Calculated properties

| compound | symmetry | functional | remark | result |
|---|---|---|---|---|
| C5H8O3 | C2/c | r²SCAN+D3(BJ) | - | enthalpy of formation -0.51 eV/atom |
| Zn3FeRbF9 | P-6c2 | PBE+U | - | net magnetic moment μ 0.29 μ_B/atom |
| LaCr2SiGeC | P4mm | PET-OMat-S (machine-learned potential) | without LO-TO splitting | highest Γ-point phonon frequency 500 cm⁻¹ |
| Na2Nb2Se3O | P3m1 | MACE-MPA-0 (machine-learned potential) | without LO-TO splitting | highest Γ-point phonon frequency 382 cm⁻¹ |
| Ni2Ru6Sc3Mg | R3m | r²SCAN | - | atomic volume 15.4 Å³ per atom |
| BiCdKBr6 | P312 | MS2 | doubtful: it includes the strain energy of another functional's geometry | enthalpy of formation -1.13 eV/atom |
| GaIn6N2Sb5 | R3m | MACE-MPA-0 (machine-learned potential) | without LO-TO splitting | highest Γ-point phonon frequency 563 cm⁻¹ |
| GaB3N3P | Imm2 | r²SCAN+D3(BJ) | doubtful: it relaxed to a cell whose proportions differ from the given one's by over 8% | atomic volume 15.6 Å³ per atom |